aqueous Si(OH)<sub>2</sub>F-OSi(OH)<sub>3</sub> + NH<sub>3</sub> reaction (Si–O cleavage, SiO<sub>2</sub> cluster model), with 3 extra explicit water molecules and 1 M etchant, via an associative route | LC-ωPBE-D3(BJ)/SMD//B3LYP-D4 (remark: this method missed its lab check) | Gibbs free energy of the reactant complex relative to the separated reactants at 25 °C 5.0 kJ/mol | activation free energy from the separated reactants to the first transition state (Si–N bond formation) at 25 °C 37.2 kJ/mol | ΔG of the first intermediate (adduct) vs. separated reactants at 25 °C 14.0 kJ/mol | ΔG‡(TS2) with respect to the separated reactants for Si–O bond formation at 25 °C 58.4 kJ/mol | G<sub>rel</sub> of intermediate 2 (adduct, 25 °C, reference: reactants at infinite separation) 47.4 kJ/mol | Gibbs free energy of TS3 (3 H transfers) relative to the separated reactants at 25 °C 79.8 kJ/mol
aqueous-phase reaction of F⁻ with Si(SiH<sub>3</sub>)<sub>2</sub>(OH)-SiH<sub>3</sub> (Si cluster model) that breaks the Si-Si bond, 1 further explicit water, etchant at 1 mol/L, associative path | ωB97M-V/C-PCM//B3LYP-D4 (remark: this method missed its lab check; with so few waters the separated reactants lie too high, so the etchant seems too reactive) | Gibbs free energy of the reactant complex relative to the separated reactants at 25 °C -10.0 kJ/mol | activation free energy from the separated reactants to the first transition state (Si–F bond formation) at 25 °C 2.2 kJ/mol | ΔG of the first intermediate (adduct) vs. separated reactants at 25 °C -2.6 kJ/mol | G(TS2) − G(separated reactants) for the Si–Si bond-breaking step at 25 °C 15.2 kJ/mol | ΔG of the second intermediate vs. separated reactants (bond broken, new group bound to the center, 25 °C) 6.2 kJ/mol | product-complex free energy at 25 °C, referenced to the free reactants -80.1 kJ/mol
aqueous-phase oxidation by the HO<sub>2</sub>⁻ anion of the Ge–H bond in SiGe modeled as a Ge(SiH<sub>3</sub>)<sub>2</sub>(OH)–H cluster, stepwise oxidation mechanism, 3 additional explicit waters, etchant concentration 1 mol/L | ωB97M-V/SMD//B3LYP-D4 (remark: this method missed its lab check) | Gibbs free energy of the reactant complex relative to the separated reactants at 25 °C 22.2 kJ/mol | Gibbs free energy of the intermediate (adduct) relative to the separated reactants at 25 °C 14.3 kJ/mol | product-complex free energy at 25 °C, referenced to the free reactants -356.3 kJ/mol
H<sub>3</sub>PO<sub>4</sub>-mediated Si–N bond scission in aqueous solution at a Si(OH)-NH vertex of the Si<sub>4</sub>(NH)<sub>6</sub> cage (silicon nitride cluster model, H on the other vertices), with 3 extra explicit water molecules and 1 M etchant, via an associative route | LC-ωPBE-D3(BJ)/SMD//B3LYP-D4 (remark: this method missed its lab check) | Gibbs free energy of the reactant complex relative to the separated reactants at 25 °C -23.6 kJ/mol | activation free energy from the separated reactants to the first transition state (Si–O bond formation) at 25 °C -8.5 kJ/mol | Gibbs free energy of the intermediate (adduct) relative to the separated reactants at 25 °C -37.6 kJ/mol | relative free energy of TS2 at 25 °C (Si-N cleavage, separated reactants taken as zero) -19.8 kJ/mol | product-complex free energy at 25 °C, referenced to the free reactants -130.8 kJ/mol
F⁻-assisted hydrolysis of the Si–N bond in the silicon nitride cluster model Si(NH<sub>2</sub>)<sub>3</sub>-NH<sub>2</sub> in aqueous solution, with 3 extra explicit water molecules and 1 M etchant, via an associative route | PBE0-D3(BJ)/SMD//B3LYP-D4 (remark: this method missed its lab check) | Gibbs free energy of the reactant complex relative to the separated reactants at 25 °C 15.3 kJ/mol | activation free energy from the separated reactants to the first transition state (Si–O bond formation) at 25 °C 88.3 kJ/mol | Gibbs free energy of the intermediate (adduct) relative to the separated reactants at 25 °C 8.2 kJ/mol | relative free energy of TS2 at 25 °C (Si-N cleavage, separated reactants taken as zero) 22.1 kJ/mol | product-complex free energy at 25 °C, referenced to the free reactants -29.8 kJ/mol
aqueous Si-N bond-breaking etch reaction between two HF molecules and the Si(OH)<sub>3</sub>-NH<sub>2</sub> cluster model of SiN_x, 1 M pre-complexed etchant, +3 explicit H2O, associative route | LC-ωPBE-D3(BJ)/SMD//B3LYP-D4 (remark: this method missed its lab check) | Gibbs free energy of the reactant complex relative to the separated reactants at 25 °C -8.6 kJ/mol | Gibbs free energy of the first transition state (Si-F bond formation and H transfer) relative to the separated reactants at 25 °C 2.3 kJ/mol | Gibbs free energy of the intermediate (adduct) relative to the separated reactants at 25 °C -41.2 kJ/mol | relative free energy of TS2 at 25 °C (Si-N cleavage, separated reactants taken as zero) -19.2 kJ/mol | product-complex free energy at 25 °C, referenced to the free reactants -70.6 kJ/mol
wet-etch step in which aqueous OH⁻ breaks the Ge-Si bond of the SiGe cluster model Ge(OH)<sub>3</sub>-SiH<sub>3</sub>, with 3 extra explicit water molecules and 1 M etchant, via an associative route | ωB97M-V/SMD//B3LYP-D4 (remark: this method missed its lab check) | Gibbs free energy of the reactant complex relative to the separated reactants at 25 °C 7.7 kJ/mol | activation free energy from the separated reactants to the first transition state (Ge–O bond formation) at 25 °C 25.5 kJ/mol | ΔG of the first intermediate (adduct) vs. separated reactants at 25 °C 8.5 kJ/mol | relative free energy of TS2 at 25 °C (Ge-Si cleavage, separated reactants taken as zero) 77.2 kJ/mol | ΔG of the second intermediate vs. separated reactants (bond broken, new group bound to the center, 25 °C) 73.0 kJ/mol | Gibbs free energy of TS3 (H transfer) relative to the separated reactants at 25 °C 80.9 kJ/mol
the aqueous cleavage of the Si-O bond of Si(OSi(OH)3)(OH)2-OSi(OH)3 (a cluster model of SiO2) by HF2⁻, 3 further explicit waters, etchant at 1 mol/L, associative path | LC-ωPBE-D3(BJ)/SMD//B3LYP-D4 (remark: this method missed its lab check) | Gibbs free energy of the reactant complex relative to the separated reactants at 25 °C -9.3 kJ/mol | Gibbs free energy of the first transition state (Si-F bond formation and H transfer) relative to the separated reactants at 25 °C 36.6 kJ/mol | ΔG of the first intermediate (adduct) vs. separated reactants at 25 °C 24.0 kJ/mol | G<sub>rel</sub> of intermediate 2 (adduct, 25 °C, reference: reactants at infinite separation) 28.3 kJ/mol | free energy of the third transition state (Si-O bond breaking) with respect to the isolated reactants at 25 °C 36.2 kJ/mol | product-complex free energy at 25 °C, referenced to the free reactants 0.3 kJ/mol
the aqueous cleavage of the Si-N bond of Si(OH)2-NH in the ring Si(OH)2NH(SiH2NH) (a cluster model of silicon nitride) by water (helped by H3PO4), 3 further explicit waters, etchant at 1 mol/L, associative path | LC-ωPBE-D3(BJ)/SMD//B3LYP-D4 (remark: this method missed its lab check) | Gibbs free energy of the reactant complex relative to the separated reactants at 25 °C 0.5 kJ/mol | activation free energy from the separated reactants to the first transition state (Si–O bond formation) at 25 °C 12.5 kJ/mol | ΔG of the first intermediate (adduct) vs. separated reactants at 25 °C -29.2 kJ/mol | G<sub>rel</sub> of intermediate 2 (adduct, 25 °C, reference: reactants at infinite separation) -23.7 kJ/mol | ΔG(separated reactants → TS2) for Si–N bond cleavage with 2 transfers of H at 25 °C -24.1 kJ/mol | product-complex free energy at 25 °C, referenced to the free reactants -107.7 kJ/mol
breaking of the Si-C bond in a cluster model of SiC or SiCO, Si(OH)F<sub>2</sub>-CH<sub>2</sub>SiH<sub>3</sub>, through acid hydrolysis with H<sub>3</sub>O⁺ in water, with 3 extra explicit water molecules and 1 M etchant, via an associative route | LC-ωPBE-D3(BJ)/SMD//B3LYP-D4 (remark: this method missed its lab check; probably too high, as the hydronium must stay beside the bond) | Gibbs free energy of the reactant complex relative to the separated reactants at 25 °C 35.4 kJ/mol | activation free energy from the separated reactants to the first transition state (Si–O bond formation) at 25 °C 63.4 kJ/mol | G(TS2) − ΣG(isolated reactants) for Si–C breaking with 3 H transfers at 25 °C 187.2 kJ/mol | product-complex free energy at 25 °C, referenced to the free reactants -27.6 kJ/mol
the aqueous cleavage of the Ge-H bond of GeF3-H by F⁻, 3 further explicit waters, etchant at 1 mol/L, associative path | PBE0-D3(BJ)/SMD//B3LYP-D4 (remark: this method missed its lab check) | Gibbs free energy of the reactant complex relative to the separated reactants at 25 °C 29.1 kJ/mol | Gibbs free energy of the intermediate (adduct) relative to the separated reactants at 25 °C -17.0 kJ/mol | Gibbs energy of the second transition state relative to the separated reactants (Ge-F forms, Ge-H breaks and 3 H transfers, 25 °C) 69.5 kJ/mol | product-complex free energy at 25 °C, referenced to the free reactants -41.3 kJ/mol
aqueous cleavage of the Si-N bond of Si(NH2)-NH at a corner of the cage Si4(NH)6, whose other corners bear H (a cluster model of silicon nitride) by water, +3 explicit H2O, pure H2O, associative | ωB97M-V/SMD//B3LYP-D4 (remark: this method missed its lab check) | Gibbs free energy of the reactant complex relative to the separated reactants at 25 °C 7.8 kJ/mol | Gibbs free energy of the first transition state (Si-O bond formation and H transfer) relative to the separated reactants at 25 °C 78.0 kJ/mol | Gibbs free energy of the intermediate (adduct) relative to the separated reactants at 25 °C 34.9 kJ/mol | relative free energy of TS2 at 25 °C (Si-N cleavage, separated reactants taken as zero) 42.3 kJ/mol | product-complex free energy at 25 °C, referenced to the free reactants -87.0 kJ/mol
aqueous Si-N bond-breaking etch reaction between two HF molecules and the Si(NH<sub>2</sub>)<sub>2</sub>F-NHSiH<sub>3</sub> cluster model of SiN_x, 1 M pre-complexed etchant, +3 explicit H2O, associative route | ωB97M-V/SMD//B3LYP-D4 (remark: this method missed its lab check) | Gibbs free energy of the reactant complex relative to the separated reactants at 25 °C 1.3 kJ/mol | Gibbs free energy of the first transition state (Si-F bond formation and H transfer) relative to the separated reactants at 25 °C 8.7 kJ/mol | ΔG of the first intermediate (adduct) vs. separated reactants at 25 °C -42.2 kJ/mol | ΔG‡(TS2, H transfer) measured from the separated reactants at 25 °C -33.6 kJ/mol | G<sub>rel</sub> of intermediate 2 (adduct, 25 °C, reference: reactants at infinite separation) -57.4 kJ/mol | G(INT3, adduct) − G(separated reactants) at 25 °C -118.2 kJ/mol
aqueous acid attack by H<sub>3</sub>O⁺ on cluster-modeled SiO<sub>2</sub> (Si(OH)F<sub>2</sub>-OSi(OH)<sub>3</sub>) with hydrolytic Si-O bond rupture, with 3 extra explicit water molecules and 1 M etchant, via an associative route | LC-ωPBE-D3(BJ)/SMD//B3LYP-D4 (remark: this method missed its lab check; probably too high, as the hydronium must stay beside the bond) | Gibbs free energy of the reactant complex relative to the separated reactants at 25 °C 26.3 kJ/mol | activation free energy from the separated reactants to the first transition state (Si–O bond formation) at 25 °C 59.5 kJ/mol | ΔG of the first intermediate (adduct) vs. separated reactants at 25 °C 49.2 kJ/mol | ΔG‡(TS2, H transfer) measured from the separated reactants at 25 °C 72.6 kJ/mol | G<sub>rel</sub> of intermediate 2 (adduct, 25 °C, reference: reactants at infinite separation) 69.8 kJ/mol | Gibbs free energy of TS3 (H transfer) relative to the separated reactants at 25 °C 72.5 kJ/mol
the aqueous cleavage of the Ge-Ge bond of GeH2(GeH3)-GeH3 (a cluster model of germanium) by HF with acetic acid, 3 further explicit waters, etchant at 1 mol/L, its parts already together, direct path with no adduct | LC-ωPBE-D3(BJ)/SMD//B3LYP-D4 (remark: this method missed its lab check) | Gibbs free energy of the reactant complex relative to the separated reactants at 25 °C 24.6 kJ/mol | free-energy barrier from the separated reactants for Ge–F bond formation and Ge–Ge bond cleavage with 2 hydrogen transfers at 25 °C 165.7 kJ/mol | product-complex free energy at 25 °C, referenced to the free reactants 36.9 kJ/mol
Ge cluster model GeF<sub>3</sub>-GeH<sub>3</sub> undergoing Ge-Ge oxidation by HO<sub>2</sub>⁻ in water, stepwise oxidation mechanism, 3 additional explicit waters, etchant concentration 1 mol/L | r2SCAN-D4/SMD//B3LYP-D4 (remark: this method missed its lab check) | Gibbs free energy of the reactant complex relative to the separated reactants at 25 °C 28.9 kJ/mol | ΔG of the first intermediate (adduct) vs. separated reactants at 25 °C -51.8 kJ/mol | G<sub>rel</sub> of intermediate 2 (adduct, 25 °C, reference: reactants at infinite separation) -34.3 kJ/mol | free energy of TS3 with respect to the isolated reactants at 25 °C for Ge–O bond cleavage with 2 hydrogen transfers -16.2 kJ/mol | G(INT3, adduct) − G(separated reactants) at 25 °C -60.6 kJ/mol | ΔG<sub>IM4</sub> relative to the sum of the isolated reactants (adduct, T = 25 °C) -0.7 kJ/mol
the aqueous cleavage of the Si-N bond of Si(NHSiH3)2F-NHSiH3 (a cluster model of silicon nitride) by HF, 3 further explicit waters, etchant at 1 mol/L, associative path | ωB97M-V/SMD//B3LYP-D4 (remark: this method missed its lab check) | Gibbs free energy of the reactant complex relative to the separated reactants at 25 °C 30.4 kJ/mol | Gibbs energy change at 25 °C on going from the separated reactants to transition state 1 (Si-F formation accompanied by 2 H transfers) 48.0 kJ/mol | ΔG of the first intermediate (adduct) vs. separated reactants at 25 °C 32.1 kJ/mol | G<sub>rel</sub> of intermediate 2 (adduct, 25 °C, reference: reactants at infinite separation) -10.0 kJ/mol | free energy of the third transition state (Si-N bond breaking) with respect to the isolated reactants at 25 °C 1.9 kJ/mol | product-complex free energy at 25 °C, referenced to the free reactants -26.5 kJ/mol
the aqueous cleavage of the Si-O bond of Si(OH)2-O in the ring Si(OH)2O(Si(OH)2O)3 (a cluster model of SiO2) by HF, 3 further explicit waters, etchant at 1 mol/L, associative path | LC-ωPBE-D3(BJ)/SMD//B3LYP-D4 (remark: this method missed its lab check) | Gibbs free energy of the reactant complex relative to the separated reactants at 25 °C 9.0 kJ/mol | Gibbs free energy of the first transition state (Si-F bond formation and H transfer) relative to the separated reactants at 25 °C 55.5 kJ/mol | ΔG of the first intermediate (adduct) vs. separated reactants at 25 °C 16.8 kJ/mol | G<sub>rel</sub> of intermediate 2 (adduct, 25 °C, reference: reactants at infinite separation) 36.4 kJ/mol | G(INT3, adduct) − G(separated reactants) at 25 °C 29.1 kJ/mol | G(TS4) − G(separated reactants) for Si-O cleavage at 25 °C 34.0 kJ/mol
F⁻-assisted hydrolysis of the Si–O bond in Si(OH)<sub>3</sub>-OSiH<sub>3</sub> (SiO<sub>2</sub> cluster model) in aqueous solution, with 3 extra explicit water molecules and 1 M etchant, via an associative route | PBE0-D3(BJ)/SMD//B3LYP-D4 (remark: this method missed its lab check) | Gibbs free energy of the reactant complex relative to the separated reactants at 25 °C 2.4 kJ/mol | Gibbs free energy of the first transition state (Si-O bond formation and H transfer) relative to the separated reactants at 25 °C 70.9 kJ/mol | Gibbs free energy of the intermediate (adduct) relative to the separated reactants at 25 °C 52.3 kJ/mol | G<sub>rel</sub> of transition state 2 (H transfer and Si–O bond rupture, 25 °C, zero at the isolated reactants) 69.5 kJ/mol | product-complex free energy at 25 °C, referenced to the free reactants 10.3 kJ/mol
aqueous cleavage of the Si-O bond of Si(OSiH3)2(OH)-OSiH3 (a cluster model of SiO2) by water (helped by NH4⁺), with 3 extra explicit water molecules and 1 M etchant, via an associative route | r2SCAN-D4/SMD//B3LYP-D4 (remark: this method missed its lab check) | Gibbs free energy of the reactant complex relative to the separated reactants at 25 °C 20.5 kJ/mol | ΔG of the first intermediate (adduct) vs. separated reactants at 25 °C 77.6 kJ/mol | G<sub>rel</sub> of intermediate 2 (adduct, 25 °C, reference: reactants at infinite separation) 74.4 kJ/mol | product-complex free energy at 25 °C, referenced to the free reactants 26.6 kJ/mol
aqueous-phase oxidation of SiH<sub>2</sub>(OH)-SiH(SiH<sub>3</sub>)<sub>2</sub> (a model cluster for silicon) by HO<sub>2</sub>⁻ at the Si-Si bond, stepwise oxidation mechanism, 3 additional explicit waters, etchant concentration 1 mol/L | LC-ωPBE-D3(BJ)/SMD//B3LYP-D4 (remark: this method missed its lab check) | Gibbs free energy of the reactant complex relative to the separated reactants at 25 °C -10.4 kJ/mol | activation free energy from the separated reactants to the first transition state (Si–O bond formation) at 25 °C 25.3 kJ/mol | Gibbs free energy of the intermediate (adduct) relative to the separated reactants at 25 °C 9.2 kJ/mol | second transition-state free energy at 25 °C for silicon–oxygen bond formation with hydrogen transfer and cleavage of the Si–Si and O–O bonds, referenced to infinitely separated reactants 30.9 kJ/mol | product-complex free energy at 25 °C, referenced to the free reactants -512.7 kJ/mol
the aqueous cleavage of the In-N bond of In(OH)2(H2O)-NHIn(OH)2(H2O) (a cluster model of InN) by OH⁻, 3 further explicit waters, etchant at 1 mol/L, hydrolysis | r2SCAN-D4/SMD//B3LYP-D4 (remark: this method missed its lab check; includes the metal's uptake of water; the metal may hold too few waters; forms with a further bridge, which can be much lower, were left out) | Gibbs free energy of the reactant complex relative to the separated reactants at 25 °C -51.1 kJ/mol | ΔG‡ (In–N cleavage, 25 °C, vs. separated reactants) 3.1 kJ/mol | product-complex free energy at 25 °C, referenced to the free reactants -58.0 kJ/mol
the aqueous cleavage of the Si-O bond of Si(OSiH3)(OH)2-OSiH3 (a cluster model of SiO2) by water (helped by NH3), 3 further explicit waters, etchant at 1 mol/L, associative path | PBE0-D3(BJ)/SMD//B3LYP-D4 (remark: this method missed its lab check) | Gibbs free energy of the reactant complex relative to the separated reactants at 25 °C 1.9 kJ/mol | Gibbs free energy of the first transition state (Si-O bond formation and H transfer) relative to the separated reactants at 25 °C 54.0 kJ/mol | Gibbs free energy of the intermediate (adduct) relative to the separated reactants at 25 °C 34.4 kJ/mol | relative free energy of TS2 at 25 °C (Si-O cleavage, separated reactants taken as zero) 64.7 kJ/mol | product-complex free energy at 25 °C, referenced to the free reactants 9.7 kJ/mol
reaction of Si(OH)<sub>3</sub>-Cl with aqueous H<sub>3</sub>O⁺ that breaks the Si-Cl bond by acid hydrolysis, with 3 extra explicit water molecules and 1 M etchant, via an associative route | LC-ωPBE-D3(BJ)/SMD//B3LYP-D4 (remark: this method missed its lab check; probably too high, as the hydronium must stay beside the bond) | Gibbs free energy of the reactant complex relative to the separated reactants at 25 °C 33.1 kJ/mol | activation free energy from the separated reactants to the first transition state (Si–O bond formation) at 25 °C 71.1 kJ/mol | Gibbs free energy of the intermediate (adduct) relative to the separated reactants at 25 °C 63.3 kJ/mol | G<sub>rel</sub> of transition state 2 (H transfer and Si–Cl bond rupture, 25 °C, zero at the isolated reactants) 60.6 kJ/mol | product-complex free energy at 25 °C, referenced to the free reactants 34.3 kJ/mol
Si-O bond breaking by HF<sub>2</sub>⁻ in the water-solvated Si(CH<sub>3</sub>)<sub>3</sub>-OSiH<sub>3</sub> cluster model of a low-permittivity organosilicate, with 3 extra explicit water molecules and 1 M etchant, via an associative route | LC-ωPBE-D3(BJ)/SMD//B3LYP-D4 (remark: this method missed its lab check) | Gibbs free energy of the reactant complex relative to the separated reactants at 25 °C 32.3 kJ/mol | activation free energy from the separated reactants to the first transition state (Si–F bond formation) at 25 °C 91.2 kJ/mol | Gibbs free energy of the intermediate (adduct) relative to the separated reactants at 25 °C 86.4 kJ/mol | product-complex free energy at 25 °C, referenced to the free reactants 33.2 kJ/mol
breaking of the silicon-silicon bond in SiH<sub>2</sub>(SiH<sub>3</sub>)-SiH<sub>3</sub> (a molecular model of silicon) by liquid water, extra explicit H2O: 3, medium: pure water, mechanism: direct with no adduct | LC-ωPBE-D3(BJ)/SMD//B3LYP-D4 (remark: this method missed its lab check) | Gibbs free energy of the reactant complex relative to the separated reactants at 25 °C 18.1 kJ/mol | free-energy barrier from the separated reactants for Si–O bond formation and Si–Si bond cleavage with 4 hydrogen transfers at 25 °C 140.4 kJ/mol | product-complex free energy at 25 °C, referenced to the free reactants -34.7 kJ/mol
the aqueous cleavage of the Si-C bond of Si(OSiH3)3-CH3 (a cluster model of a low-k organosilicate) by water, 3 further explicit waters, in pure water, associative path | ωB97M-V/SMD//B3LYP-D4 (remark: this method missed its lab check) | Gibbs free energy of the reactant complex relative to the separated reactants at 25 °C 27.3 kJ/mol | Gibbs energy change at 25 °C on going from the separated reactants to transition state 1 (Si-O formation accompanied by 2 H transfers) 115.3 kJ/mol | ΔG of TS2 vs. separated reactants (Si–C cleavage + H transfer, 25 °C) 206.5 kJ/mol | product-complex free energy at 25 °C, referenced to the free reactants -66.1 kJ/mol
aqueous cleavage of the Si-Si bond of Si(OH)3-SiH2BH3⁻ (a cluster model of boron-doped silicon) by HF, with 3 extra explicit water molecules and 1 M etchant, via an associative route | LC-ωPBE-D3(BJ)/SMD//B3LYP-D4 (remark: this method missed its lab check) | Gibbs free energy of the reactant complex relative to the separated reactants at 25 °C 19.6 kJ/mol | activation free energy from the separated reactants to the first transition state (Si–F bond formation) at 25 °C 91.7 kJ/mol | Gibbs free energy of the intermediate (adduct) relative to the separated reactants at 25 °C 67.2 kJ/mol | ΔG‡ of TS2 for Si–Si scission with 2 H transfers at 25 °C, measured from the separated reactants 189.6 kJ/mol | product-complex free energy at 25 °C, referenced to the free reactants -107.3 kJ/mol
the aqueous oxidation of the Si-As bond of Si(OH)3-AsH2 (a cluster model of arsenic-doped silicon) by peracetic acid, 3 further explicit waters, etchant at 1 mol/L, multistep oxidation | PBE0-D3(BJ)/SMD//B3LYP-D4 (remark: this method missed its lab check) | Gibbs free energy of the reactant complex relative to the separated reactants at 25 °C 16.7 kJ/mol | Gibbs energy of the first transition state relative to the separated reactants (As-O forms and O-O breaks, 25 °C) 66.4 kJ/mol | Gibbs energy of the first intermediate relative to the separated reactants (with the bond whole after the oxidant has split, 25 °C) -257.3 kJ/mol | ΔG‡(TS2) with respect to the separated reactants for Si–O bond formation at 25 °C -230.4 kJ/mol | Gibbs energy of the second intermediate relative to the separated reactants (adduct after the oxidant has split, 25 °C) -243.2 kJ/mol | free energy of the third transition state (Si-As bond breaking) with respect to the isolated reactants at 25 °C -236.7 kJ/mol
oxidation of the Si-Si bond in the silicon cluster model Si(SiH<sub>3</sub>)(OH)<sub>2</sub>-SiH<sub>3</sub> by H<sub>2</sub>SO<sub>5</sub> in aqueous solution, concerted oxidation pathway, 3 extra explicit waters, 1 mol L⁻¹ pre-associated etchant | ωB97M-V/C-PCM//B3LYP-D4 (remark: this method missed its lab check) | Gibbs free energy of the reactant complex relative to the separated reactants at 25 °C 18.7 kJ/mol | Gibbs energy of the transition state relative to the separated reactants (2 Si-O bonds form, Si-Si breaks, O-O breaks and H transfer, 25 °C) 122.0 kJ/mol | product-complex free energy at 25 °C, referenced to the free reactants -546.4 kJ/mol
the aqueous cleavage of the Si-N bond of Si(NHSiH3)(NH2)2-NH2 (a cluster model of silicon nitride) by OH⁻, 3 further explicit waters, etchant at 1 mol/L, associative path | r2SCAN-D4/SMD//B3LYP-D4 (remark: this method missed its lab check) | Gibbs free energy of the reactant complex relative to the separated reactants at 25 °C 21.0 kJ/mol | activation free energy from the separated reactants to the first transition state (Si–O bond formation) at 25 °C 58.4 kJ/mol | ΔG of the first intermediate (adduct) vs. separated reactants at 25 °C 30.6 kJ/mol | ΔG‡(TS2, H transfer) measured from the separated reactants at 25 °C 27.3 kJ/mol | G<sub>rel</sub> of intermediate 2 (adduct, 25 °C, reference: reactants at infinite separation) 13.9 kJ/mol | product-complex free energy at 25 °C, referenced to the free reactants -41.9 kJ/mol
aqueous Si(OSiH<sub>3</sub>)<sub>2</sub>F-OSiH<sub>3</sub> + NH<sub>3</sub> reaction (Si–O cleavage, SiO<sub>2</sub> cluster model), with 3 extra explicit water molecules and 1 M etchant, via an associative route | ωB97M-V/C-PCM//B3LYP-D4 (remark: this method missed its lab check) | Gibbs free energy of the reactant complex relative to the separated reactants at 25 °C 33.9 kJ/mol | activation free energy from the separated reactants to the first transition state (Si–N bond formation) at 25 °C 64.2 kJ/mol | ΔG of the first intermediate (adduct) vs. separated reactants at 25 °C 31.6 kJ/mol | ΔG‡(TS2) with respect to the separated reactants for Si–O bond formation at 25 °C 66.6 kJ/mol | G<sub>rel</sub> of intermediate 2 (adduct, 25 °C, reference: reactants at infinite separation) 50.4 kJ/mol | Gibbs free energy of TS3 (3 H transfers) relative to the separated reactants at 25 °C 86.0 kJ/mol